First-principles data

Within PBEsol+SOC, WNi3 (space group I4/mmm) is found to have a density of states within about 0.2 eV of the Fermi energy of 0.680 states/eV per atom. monoclinic MoSSe (space group #8) ((100)-plane biaxial strain: +2.25%) was studied in rVV10, where its frequency of the lowest Γ-point optical mode (negative values denote imaginary frequencies) equals 110.2 1/cm. trigonal Mo₄SnS₃Se₇ (space group #156) was studied in HSE, where its calculated band gap equals 0.00 eV. KInSiGeO6 (space group C2) was studied in MACE-MPA-0 (machine-learned potential), where its K0 equals 89 GPa. Within r²SCAN, monoclinic Cu₂RbCs₃P₂ (space group #6) is found to have an E_f of -0.40 eV/atom. orthorhombic AuPtRhZr (space group #47) was studied in HSE, where its volume equals 16.2 Å^3/atom. trigonal SnGe (space group #156) (external pressure of 3 GPa) was studied in HSE, where its calculated band gap equals 0.00 eV. monoclinic AsTaO₄ (space group #8) was studied in vdW-DF-cx (remark: doubtful: it includes the strain energy of another functional's geometry), where its E_f equals -2.12 eV/atom. wolframite WNiO₄ was studied in HSEsol (remark: not the ground state), where its net magnetic moment μ equals 0.33 Bohr magnetons per atom. Within GGA-PBEsol, cubic BiNiIn (space group #216) (remark: without LO-TO splitting) is found to have a highest optical phonon frequency at Γ of 145 1/cm. Within r²SCAN, orthorhombic CdMg₂CaO₄ (space group #65) ((001)-plane biaxial strain: -1.5%) is found to have a distance from Mg to its farthest first-shell neighbor of 2.263 Å and an out-of-plane strain ε⊥ for the (001) orientation of 1.019 %. tetragonal Mg₄SSe₂Te (space group #115) (-1.6% [110] uniaxial strain) was studied in HSE, where its calculated minimum vertical band gap equals 2.981 eV. tetragonal K₂CsAsO₄ (space group #121) was studied in HISS+SOC, where its calculated minimum vertical band gap equals 6.211 eV. Within GGA-PBEsol, rhombohedral AlGa₃Zn₂O₈ (space group #166) ((0001)-plane biaxial strain: +3%) is found to have a frequency of the lowest Γ-point optical mode (negative values denote imaginary frequencies) of 133.5 1/cm, a mean clamped-ion dielectric constant of 4.172, a directionally averaged long-wavelength refractive index of 2.043 and a linear birefringence (e-ray index minus o-ray index) of -0.052. orthorhombic Mo₃Ti (space group #71) was studied in PBEsol+DMFT, where its calculated band gap equals 0.00 eV. Within MACE-MPA-0 (machine-learned potential), tetragonal CuKC₂ (space group #123) is found to have an E_f of 0.21 eV/atom. Within GGA-PBEsol, rhombohedral AlZnSr₂ (space group #160) is found to have a ρ0λ within the basal plane of 15.34 10⁻¹⁶ Ω m², a ρλ along the c-axis of 18.05 10⁻¹⁶ Ω m², a Poisson's ratio (Hill) of 0.280, an aggregate compressional wave velocity VP of 3.240 km/s, a shear sound speed (polycrystalline) of 1.792 km/s and a θD from elastic constants of 182.7 K. tetragonal Y₃Si₂N₃O₄ (space group #119) was studied in HSE, where its volume equals 10.4 Å^3/atom. Within LAK, MgZr2Rh (space group P4mm) (at 1.5 GPa) is found to have a volume of 20.2 Å^3/atom. orthorhombic Hg₂Zn₂SSeTe₂ (space group #42) was studied in PET-OMAD-S (machine-learned potential), where its K0 equals 51 GPa. Within HSEsol, orthorhombic ZnRu₂Y₂ (space group #71) is found to have a frequency of the lowest Γ-point optical mode (negative values denote imaginary frequencies) of 111.2 1/cm. tetragonal GaPdIr₂ (space group #123) was studied in OFR2, where its density of states within about 0.2 eV of the Fermi energy equals 0.754 states/eV per atom and its mean carrier speed at the Fermi energy equals 3.621 10⁵ m/s. Within HSE, monoclinic HfLi₂Na₂O₄ (space group #12) is found to have a calculated band gap of 4.90 eV. Within GGA-PBEsol, trigonal In₂AgAuCu (space group #156) is found to have a density of states within about 0.2 eV of the Fermi energy of 0.267 states/eV per atom.